DFT results

compound  space group  functional  enthalpy of formation [eV/atom]
monoclinic AgMn(PO4)2  C2/m  r2SCAN+U  -1.92
monoclinic SrCoTaO5  C2/c  r2SCAN+U  -2.67
tetragonal La4Mg3Ag  P4/mmm  r2SCAN meta-GGA  -0.16
tetragonal BaSc4Zn5  P4/mmm  r2SCAN meta-GGA  -0.31
TlInThCl6  P-31c  r2SCAN+rVV10  -1.88
orthorhombic LaSc5Ru6  Immm  r2SCAN meta-GGA  -0.47
monoclinic PdPtZn  Cm  r2SCAN meta-GGA  -0.45
orthorhombic Y4MgGe4  Pnma  r2SCAN meta-GGA  -0.92